Sc3Mg5 [I4/mmm] was studied in AM05, where its density of states within about 0.2 eV of the Fermi energy equals 0.914 states/eV per atom.
Al5CuMoNb [Pmm2] was studied in LDA, where its density of states within about 0.2 eV of the Fermi energy equals 0.334 states/eV per atom.